Simulation summary

| Crystal | Space group | System | Theory | Remark | Heat of solution with zero-point correction [eV] |
|---|---|---|---|---|---|
| Rh | Fm-3m | P trapped at a vacancy, P next to 12 Rh, including the vacancy's formation, P taken from PH3 with release of H2 | r²SCAN | not checked against measurements; it has a very soft mode at the vacancy, so its vibrations are rough | -0.54 |